DFT results

Task: estimate the RPBE result for YNiSi (space group Pnma) (compare: structure).
Answer: V0 (RPBE) 17.58 Å³ per atom and RPBE formation energy -0.800 eV atom⁻¹

Task: estimate the RPBE result for Hf2ZrC2 (space group R-3m) (compare: mixture).
Answer: V0 (RPBE) 15.56 Å³ per atom and RPBE formation energy -0.725 eV atom⁻¹